First-principles data

gallium(III) nitride, Ga-site Os, charge 0, spin 1/2, about Cs symmetry, nucleus: Ga with 4 N at 1.93 to 1.95 Å, 3.13 Å from the atom with the most spin, mean of 2 alike; PBEsol on HSE06 geometries; local spin population from Voronoi analysis: 0.014 electrons
clean m-HfO2(001), C atom (bonded to 3 H and C; one of 4 alike) of intact adsorbed Si(OEt)4, coverage = 0.95/nm2; r2SCAN on r2SCAN+rVV10 geometries (remark: the surface is metastable, as it has a lower form; partly dissociated, with a bond stretched by over 18%; at best metastable, as a reacted form is lower); ground-state q_Bader(C): 0.03 e; net Bader charge of the core-ionized carbon atom, core-hole charge included: -1.12 e; Bader electrons gained by the adsorbate upon core-hole creation (overestimates the charge transfer): 0.11; range of initial-state C 1s core-level shifts among like atoms (max − min): 0.21 eV
aluminum (Fm-3m, cubic), substitutional W; optB86b-vdW on r2SCAN geometries (remark: not checked against measurements); heat of solution of W from bulk tungsten: -0.14 eV
monoclinic P21/c ZrO2 with 6.25% cation-site Na doping and 4.69% of O sites vacant for charge compensation, zero stress, one Zr30Na2O61 special quasirandom structure (SQS); LDA (remark: not checked against measurements); average high-frequency dielectric constant ε∞: 5.05
hydrolytic cleavage of the gallium–nitrogen bond of the GaN model compound Ga(OH)F(H2O)-NHGa(OH)2(H2O) by H3O⁺ in aqueous acid, with 3 extra water molecules treated explicitly, 1 mol L⁻¹ etchant, via hydrolysis; r2SCAN-D4/SMD//B3LYP-D4 (remark: this method missed its lab check; the metal has fewer neighbors than in many solids, so may react far more easily than its film; the metal may hold too few waters; ωB97M-V's barriers on metals are below measured ones; forms with a further bridge, which can be much lower, were left out); overall free-energy barrier ΔG‡ (25 °C, largest climb from the reactants or any earlier minimum): 73.3 kJ/mol; log10 of the reaction rate per bond in 1/s from the Eyring equation at 25 °C with 1 M etchant: 0.0
clean AlN(10-10), etch step *Al + *NH2 + HBr(g) → *Al-Br + NH3(g) (HBr turning NH2 into NH3; once the site has reacted with 2 HBr), 0.93 nm² supercell; HSE06-D3(BJ)//r2SCAN+rVV10 (remark: not checked against measurements; other bonds change too); reaction energy from separated reactants to separated products at the most favorable site found: 0.46 eV
CH3-precovered (7.1 nm⁻²), Al-terminated Al3Ti(110) with adsorbed Ti(CH3)Cl3, 1.4 nm² surface supercell; rev-vdW-DF2 (remark: an adsorbed state may be short-lived; the layer has a lower arrangement that the search missed; the search may have missed a lower arrangement of the layer; the layer is metastable); adsorbate-induced work function change: 0.06 eV; harmonic ν_max of the adsorbate: 3020 1/cm
elementary step MoF6* → MoF5* + F* on CO-covered Mo(110) with 10.7 preadsorbed CO per nm², 1.12 nm² surface supercell; r2SCAN+rVV10//rev-vdW-DF2 (remark: the same calculation in rev-vdW-DF2 missed its lab check on clean surfaces' barriers; it binds differently on the clean surface; the clean surface's value is doubtful); transition-state destabilisation relative to the clean surface, both energies referenced to the gas (positive = less stable): 2.04 eV
alpha-cristobalite SiO2 (101) surface carrying 4.9 × 10¹⁴ single silanols/cm², band of the bend of CH bonded to two C and Mg (mixed with the C-C stretch of CH bonded to two C and Mg; the 2nd highest in wavenumber of 4 such; 2 modes per cell) at the reacting site after the step O-SiMe3* + MgCp2 → O-Mg(C5H5)* + Si(C5H5)Me3 (earlier: SiMe3(NMe2) binds at O-H and loses NMe2 as HNMe2), 1.6 nm² supercell; rev-vdW-DF2 (remark: not checked against measurements; the product may have lower forms); integrated IR absorption intensity per cell, polarised along the surface normal: 8.8 km/mol
SiH2I2* → SiHI2* + H* over RuSi(110) in the CsCl structure type, Ru/Si-terminated, carrying 6.2 CO/nm², 0.97 nm² surface supercell; RPBE//rev-vdW-DF2 (remark: not checked against measurements; it may split as it lands); reaction energy E_rxn, non-interacting separate adsorbates: -0.30 eV
free-standing (110) film of zinc blende ZnO (F-43m) that is 10 cation layers thick, 3 HF adsorbed per side per 58 Å², (2×2) surface unit cell, indices of the 4.5 × 4.5 × 4.5 Å bulk cell; r2SCAN on r2SCAN+rVV10 geometries (remark: not checked against measurements; sensitive to the arrangement of H); abs(E_vac(top face) − E_vac(bottom face)): 0.01 eV
gaseous GeMe3(OSiH3), name: trimethyl(siloxy)germane; binary-encounter-Bethe (BEB) theory on Hartree-Fock orbitals with an ωB97M-V threshold (remark: this method missed its lab check); maximum total EI cross section: 17.0 Å²
[Cd(C3H2O4)2(H2O)3]²⁻ dianion in the aqueous phase, octahedral, singlet, ligand bound by 3 carboxyl O; ligand, in any protonation state: malonate; B3LYP-D4/C-PCM with no outer waters; largest harmonic wavenumber: 3833 1/cm
gallium antimonide, Sb-site Si, charge -1, atom: Ga with 1 Si at 2.43 Å and 3 Sb at 2.68 to 2.69 Å, 2.4 Å from the defect; r²SCAN; Ga Bader charge q (ground state): 0.27 e; change in Ga Bader charge relative to the perfect crystal: -0.04 e
amorphous InGaZnO_x (In/Ga/Zn molar ratio 2/3/1), 11 O atoms (those within 4 Å of the defect) at interstitial H (charge -1; as H on metal; nearest metals Ga at 1.7 Å, In at 1.9 Å, Ga at 2.8 Å, Ga at 3.0 Å and Ga at 3.0 Å); r²SCAN (remark: not checked against measurements; a learned potential made the glass; usually not the lowest form at this charge; without the cell's charged background, about 0.2 eV higher per unit of positive charge); initial-state ⟨EB(defect) − EB(no defect)⟩ for the O 1s level of the same atoms: -0.02 eV
amorphous InGaZnO_x (In/Ga/Zn molar ratio 1/3/2), Ga atom (neighbours O at 1.85, 1.86, 1.88, 1.89 and 2.33 Å; nearest metal Ga at 2.89 Å), quenched, defect-free, sample ID 8; r2SCAN ΔSCF (remark: not checked against measurements; a learned potential made the glass); Ga 2p binding energy relative to the average for gallium in the defect-free film: -0.07 eV